DFT results

fluorinated bixbyite In2O3(111), with 3.4 bridging F per nm², recoil ejection of O from the surface, kick 25° from the outward normal at a random open azimuth to the O atom, which has 3 O-In bonds to the surface and lies 0.63 Å below the highest atom, 1.78 nm² cell at 0 K, one trajectory after a recoil of 7.707 eV
functional: r2SCAN molecular dynamics
site-projected magnetic moment of the O (atomic spheres) at 6.69 fs: 0.00 μ_B
site-projected magnetic moment of the O (atomic spheres) at 13.16 fs: 0.00 μ_B
site-projected magnetic moment of the O (atomic spheres) at 21.05 fs: 0.69 μ_B
site-projected magnetic moment of the O (atomic spheres) at 32.16 fs: 1.17 μ_B
site-projected magnetic moment of the O (atomic spheres) at 47.5 fs: 1.32 μ_B
site-projected magnetic moment of the O (atomic spheres) at 67.94 fs: 1.44 μ_B

α-cristobalite SiO2(101) with 4.9 single silanols per nm², band of the O-H stretch of hydrogen-bonded OH bonded to Ru and Si (one mode per cell) at the reacting site after the step O-Ru(C5H5)(CO)2* + H2O → O-Ru(OH)(CO)2* + CpH (earlier: RuCpEt(CO)2 binds at O-H and loses Et as C2H6), 1.6 nm² cell
functional: rev-vdW-DF2
remark: the product may have lower forms
⟨d⟩ of the stretching bonds: 0.986 Å

isolated Au adatom at the B-type step (triangular microfacet) on Pt(111)
functional: transition-state theory on PBEsol
remark: the same calculation in r2SCAN+rVV10 missed its lab check on barriers
jump rate per path over the step edge to the lower terrace at 25 °C: 4.4e+06 s⁻¹
jump rate per path over the step edge to the lower terrace at 100 °C: 5.7e+07 s⁻¹
jump rate per path over the step edge to the lower terrace at 250 °C: 1.1e+09 s⁻¹
jump rate per path over the step edge to the lower terrace at 400 °C: 5.4e+09 s⁻¹

zinc-blende GaAs (space group F-43m), C on As's site next to Ga on As's site, charge -1, atom: C with 4 Ga at 2.00 to 2.07 Å, part of the defect
functional: DFT (r2SCAN)
ground-state Bader charge of C: -1.24 e

N vacancy close to the Si(111)/Si<sub>3</sub>N<sub>4</sub> interface, site in the amorphous Si<sub>3</sub>N<sub>4</sub> film, 0.8 Å off interface 1, CN = 3 (Si)
functional: HISS
remark: one site in one model; a metastable level in HSE06; the same calculation in HSE06 missed its lab check
ε(0/-1) − E<sub>VBM</sub>, Si: 1.21 eV

m-HfO<sub>2</sub>(-111) fluorinated to 18.3 F per nm², reaction Hf(hfac)* + 3 F* → Hf vacancy + HfF3(hfac)(g) at a top Hf atom (originally bonded to 6 F; already out on the surface, 6.3 Å from its lattice site), 1.31 nm² supercell with the surface rebuilt
functional: rev-vdW-DF2//r2SCAN+rVV10
remark: not checked against measurements; the surface has many rebuilt forms, and lower ones may exist; the surface is metastable, as it has a lower form
etch product desorption energy: 2.07 eV

polar orthorhombic HfO<sub>2</sub> (space group Pca2_1) with 3.12% of the cations replaced by Ca and 6.25% by Ta, cell and ions relaxed to zero stress, single Hf<sub>29</sub>Ta<sub>2</sub>CaO<sub>64</sub> SQS cell
functional: hybrid DFT (HSE06)
remark: not checked against measurements
a-axis lattice parameter: 5.248 Å
b: 5.032 Å
unit-cell parameter c: 5.064 Å

substrate-free ZrO<sub>2</sub> film 6 cation layers thick, cut parallel to the (101) plane of the tetragonal P42/nmc crystal, a × b × c = 3.6 × 3.6 × 5.2 Å for indexing, 2 H<sub>2</sub>O on each face, 2 Al_Zr and 1 V_O in a 45 Å² surface cell, dopants in the central cation layers
functional: r2SCAN on r2SCAN+rVV10 geometries
remark: not checked against measurements; the doped film is only metastable; sensitive to the arrangement of H
absolute change in vacuum-level offset upon doping: 0.60 eV

SnF<sub>4</sub>(001) facet, reaction Sn* + 4 F* + HBr(g) → Sn vacancy + SnF3Br(g) + HF(g) at a top Sn atom (originally bonded to 6 F), simulation cell with a 1.65 nm² cross-section parallel to the surface
functional: HSE06-D3(BJ)//r2SCAN+rVV10
remark: r2SCAN+rVV10 missed its lab check on which materials etch
overall ΔE per removed atom: 3.33 eV

surface reaction HCOOH_ads → COOH_ads + H_ads on Rh(211) with 5.6 × 10¹⁴ cm⁻² of preadsorbed Cl, 1.07 nm² of surface per periodic cell
functional: r2SCAN+rVV10//rev-vdW-DF2
remark: the same calculation in rev-vdW-DF2 missed its lab check on clean surfaces' barriers; the layer rearranges into a higher form than its reference, and a lower one may exist; the barrier may be too high, as the path starts above the reactants' lowest state; the slab's lower magnetic state isn't used
E<sub>a</sub> of the reverse step, with the products adsorbed apart as the reference: 0.80 eV

hydroxylated m-ZrO<sub>2</sub>(001) with 7.5 bridging OH/nm², band of the bend of OH bonded to two Zr (the 2nd highest in wavenumber of 3 such; 4 modes per cell) at the reacting site before the step O-H* + HfCl4 → O-HfCl3* + HCl, cell covering 1.1 square nanometres
functional: r2SCAN+rVV10
remark: not checked against measurements
surface-normal component of the infrared intensity per cell: 49 km/mol

SiF2 adsorbed on bare cubic TaN(100), distorted, coverage 0.65 per nm², intact
functional: r2SCAN+rVV10
remark: the thin slab distorts; the surface is metastable, as it has a lower form; a bond of the surface opens
Bader net charge on the adsorbed molecule or its fragments: 1.52 e
ΔΦ<sub>ads</sub>: -0.07 eV